manganite (HMnO₂), neutral vacant oxygen site (Va_O) (3-fold site), 32-site supercell / r2SCAN meta-GGA / mean radial displacement of the defect's first coordination shell (positive outward): 0.570 angstrom / displacement d_max of the most displaced host atom: 0.572 angstrom